Simulation summary

Compound, System, Functional, Remark, Result
amorphous Al2O3 with 7.2 OH/nm², "MoCl5 adsorbed on a full inhibitor layer of acetic acid (bound by AcOH + OH* → C2H3O2* + H2O; 5.4 per nm²), less one molecule per cell,, surface cell area 1.11 nm², p = 10 Pa", transition-state theory on HSE06-D3(BJ)//r²SCAN+rVV10, not checked against measurements; one patch of a glass that a learned potential made; the reference layer relaxed to a lower form; the slab has a lower form; with estimated vibrations, "log₁₀ of the equilibrium fractional surface coverage of the undissociated molecule at 400 °C, reactions excluded -6.1"
"dried amorphous SiO2, with strained, exposed Si and 1.4 free OH per nm²", "MoO2Cl2 adsorbed on a full inhibitor layer of aniline (bound by aniline → C6H6N* + H*; 1.4 per nm²), less one molecule per cell,, 1.45 nm² cell, gas at 10 Pa", transition-state theory on HSE06-D3(BJ)//r²SCAN+rVV10, not checked against measurements; its electronic state is in doubt; one patch of a glass that a learned potential made; the slab has a lower form; with estimated vibrations, "log₁₀ of the equilibrium fractional surface coverage of the undissociated molecule at 400 °C, reactions excluded -8.6"
"NH2/NH-terminated amorphous Si3N4 (4.3 NH2/nm², 4.3 NH/nm²)", "pivalic acid adsorbed, surface cell area 1.16 nm², p = 10 Pa", transition-state theory on r²SCAN+rVV10, not checked against measurements; one patch of a glass that a learned potential made; the slab has a lower form, "log₁₀ of the equilibrium fractional surface coverage of the undissociated molecule at 250 °C, reactions excluded -3.8"
clean (001) surface of C54-TiSi2, "acetic acid adsorbed, surface cell area 1.57 nm², p = 10 Pa", transition-state theory on r²SCAN+rVV10, not checked against measurements; includes a rearrangement of the surface; the slab has a lower form, "log₁₀ of the equilibrium fractional surface coverage of the undissociated molecule at 250 °C, reactions excluded 0.0"